Crystal & Space group & Theory & Result \\
\hline
MnFeVO₄ & P4₁22 & r2SCAN+U & D_calc 4.89 g/cm³; decomposition energy ΔEd (compound minus competing phases) 20 meV per atom \\
LiAlC & F-43m & r2SCAN & D_calc 2.61 g/cm³; decomposition energy ΔEd (compound minus competing phases) -38 meV per atom; E_coh 4.46 eV per atom \\
CsAuCl2F & I4/mmm & PBE & D_calc 4.80 g/cm³; decomposition energy ΔEd (compound minus competing phases) 41 meV per atom; E_coh 2.85 eV per atom \\
EuIrSi & I4₁md & r2SCAN & D_calc 9.86 g/cm³; decomposition energy ΔEd (compound minus competing phases) 66 meV per atom; E_coh 5.49 eV per atom; DOS(EF) 1.17 per eV per atom \\